* 4H-SiC, Pd replacing C, 4H polytype, C(h) site, q = 0, defect concentration 1×10²⁰ cm⁻³: r2SCAN + T-matrix and Boltzmann transport (remark: this method missed its lab check) average defect scattering rate of 2 THz phonons from mass contrast alone 1.0 ns⁻¹, average defect scattering rate of 3 THz phonons from mass contrast alone 7.5 ns⁻¹, average defect scattering rate of 4 THz phonons from mass contrast alone 48 ns⁻¹, average defect scattering rate of 6 THz phonons from mass contrast alone 360 ns⁻¹, average defect scattering rate of 8 THz phonons from mass contrast alone 85 ns⁻¹, average defect scattering rate of 12 THz phonons from mass contrast alone 74 ns⁻¹
* ZnInGaO4 (No. 160), As replacing Zn, modeled as ordered, q = +1 defects at 1E20/cm³, no phonon scattering by electrons or holes: HSE06 (partly with r2SCAN force constants) + T-matrix and Boltzmann transport (remark: the same calculation in r2SCAN missed its lab check on dopants that give free carriers; the real, disordered material conducts heat much less well) average defect scattering rate of 1.5 THz phonons from mass contrast alone 0.012 ns⁻¹, average defect scattering rate of 4 THz phonons from mass contrast alone 3.3 ns⁻¹